When an atomically thin sheet of ordered SnS$_{0.5}$Se$_{1.5}$ (with the lattice vectors of W$_2$SSe$_3$) is calculated with r²SCAN (remark: doubtful: a control may not isolate what it is meant to, or may not be quite as described), the average distance from each atom to its closest neighbor is 2.511 angstrom, the geometric thickness (center to center of the outermost atoms) is 7.215 angstrom and the mean Sn-site bond distance (CN = 6) is 2.956 angstrom.